Simulation summary

Compound & Symmetry & Method & Mixing enthalpy with respect to I41/amd MgSc2Se4 and I41/amd ZnSc2Se4 [meV atom⁻¹] & Harmonic mean of the directional hole effective masses [m0] \\
\hline
MgZnSc4Se8 & F-43m & PBEsol & 2.547 & 0.329 \\